Computed values

Crystal, Space group, Theory, Distance to the next valence band [eV]
beta-cryolite (AlF6Na3), Immm, r2SCAN meta-GGA, 0.00
Nb2O8Rb3Tm, P-3m1, r2SCAN meta-GGA, 0.00
OSr, P63/mmc, r2SCAN meta-GGA, 0.71
PtRb2S2, Immm, r2SCAN+rVV10, 1.01
Al2BaS6Sn, C2/c, r2SCAN+rVV10, 0.00
Cs3Mo2O8H, C2/m, r2SCAN meta-GGA, 0.00
C15H14N2O2, P-1, r2SCAN+rVV10, 0.00
Hf2Mg3N6Zr, C2/m, r2SCAN meta-GGA, 0.00
C13H9N3O2, P21, r2SCAN+rVV10, 0.38
BaHfS3, C2/m, r2SCAN+rVV10, 0.01
Ba5P6Sn2, Pbam, r2SCAN+rVV10, 0.00
BaCa3S4, P63/mmc, r2SCAN+rVV10, 0.10
As2Be2Ca, P-3m1, r2SCAN meta-GGA, 0.00
AsIn2P, P-4m2, r2SCAN+rVV10, 0.00
Cs2F7Pa, C2/c, r2SCAN meta-GGA, 0.01
LaRb3S6Tm2, C2/m, r2SCAN+rVV10, 0.00